Computed values

Formula & Space group & System & Method & Remark & Binding energy E$_{b}$ (positive values indicate an attractive interaction) [eV] \\
\hline
Ru & P6$_{3}$/mmc & Mo_Ru-O_i pair, supercell of 96 sites, pair distance 2.78 Å, 3 shared host neighbours, O with 4 neighbouring Ru & RPBE on rescaled r2SCAN geometries & not checked against measurements & -0.003 \\